Calculated properties

vdW-DF-C09 predicts that SrSnHf2O6 (P4/mmm, No. 123) (remark: doubtful) has an electron effective mass of 0.86 m_e. MACE-MPA-0 (machine-learned potential) predicts that NbMnB4 (Pmmm, No. 47) (+1.5% [010] uniaxial strain) has a strain energy of 1.546 meV per atom and an axial stress under uniaxial loading (tensile positive) of 3.870 GPa. revPBE gives ZnZrH6 (R-3m, No. 166) (under 5 GPa) a calculated electronic band gap of 0.00 eV. PET-OMat-S (machine-learned potential) predicts that Rb2WO4 (dirubidium tungstate) (Fd-3m, No. 227) has a lowest ω_opt(Γ) (< 0 if imaginary) of 38.86 cm-1.